Simulation summary

We ran r²SCAN+rVV10 on the band of the skeletal bend at CH bonded to two C (mixed with the C-C stretch of CH bonded to two C; skeletal bend at C bonded to two C and Si; the highest in wavenumber of 3 such; one mode per cell) at the reacting site after the step O-H* + SiPh(OMe)3 → O-SiPh(OMe)2* + MeOH on a-SiO2 (4.1 OH/nm²) (cell area 1.5 nm²) (remark: such values missed their lab check in r2SCAN+rVV10; one small patch, and a learned potential made the glass; the product may have lower forms) and found that its ω_harm is 1015 cm^-1 and its harmonic frequency ω of the deuterated analog (D for H) is 971 cm^-1.